DFT results

compound; symmetry; case; method; effective mass of electrons [m0]
InGa2Al3N6; P3m1; -3% uniaxial strain along [0001]; PBEsol; 0.26